Computed values

[RPBE on rescaled PBEsol geometries] Co [P63/mmc], step along [-12-10] on the (10-10) surface, unreconstructed, one layer high (remark: not checked against measurements; not resolved from the numerical error): step-step repulsion strength A (energy per length A/w² at step spacing w) = 62 meV Å